formula; symmetry; system; measured; method; remark; surface energy [J m⁻²]
Ga3AsSb2 (100); I-4m2; 8.4-Å-thick slab; -; PET-OMAD-S (machine-learned potential); -; 0.53
IrO2; P42/mnm; (001) surface, 7.9 Å film; -; PET-MAD-S 1.6 (machine-learned potential); -; 2.94
NiTiGe (100); Pnma; 12.4-Å-thick slab; -; PET-OMat-S (machine-learned potential); -; 1.96
pyrite-type NiS2; Pa-3; (001) surface, 8.3 Å film; -; PBE; doubtful: it includes the strain energy of another functional's geometry; 0.22
GaLiAsI (11-20); R3m; 6.2-Å-thick slab; -; MACE-MPA-0 (machine-learned potential); -; 0.33
rock-salt BaTe; Fm-3m; (110) surface, 9.8 Å film; -; PBE; -; 0.54
α-titanium (0001); P6_3/mmc; 16.2-Å-thick slab; Ti (P63/mmc): mean surface energy = 1.7 J/m²; MEAM (force field); -; 2.14
MgCdSSe; P3m1; (11-20) surface, 10.4 Å film; -; MACE-MPA-0 (machine-learned potential); -; 0.32